Simulation summary

When amorphous SnGeTeSe (atomic ratio Sn:Ge:Te:Se = 11:24:27:38) is calculated with r2SCAN+rVV10 (remark: a learned potential made the glass), the optical dielectric constant is 11.2 and the εs is 25.1.